Formula, Space group, System, Method, Result
cubic GaSb (gallium(III) antimonide), F-43m, "Be interstitial at the Ga-core 90° Shockley partial dislocation, Burgers vector 1/6⟨112⟩, line along ⟨110⟩, glide plane (111), core structure: glide set, with the double-period reconstruction, one defect per 17.3 Å of line", r2SCAN meta-GGA, "shortest interatomic distance to Be at the core in charge state 0 2.44 Å; Löwdin charge on Be at the dislocation core in charge state 0 1.30 e; core-centre distance of the minimum-energy site, charge 0 7.0 Å; excess Voronoi volume of its most stable site in the clean dislocation core, for charge state 0 -0.8 %"
cubic AlAs (aluminium arsenide), F-43m, "Al-site Be in the core of the 90° Al-core Shockley partial, Burgers vector 1/6⟨112⟩, line along ⟨110⟩, glide plane (111), core structure: glide set, with the double-period reconstruction, one defect per 16.1 Å of line", r2SCAN meta-GGA, "shortest interatomic distance to Be at the core in charge state +1 2.19 Å; Löwdin charge on Be at the dislocation core in charge state +1 1.35 e; core-centre distance of the minimum-energy site, charge +1 3.5 Å; excess Voronoi volume of its most stable site in the clean dislocation core, for charge state +1 6.2 %"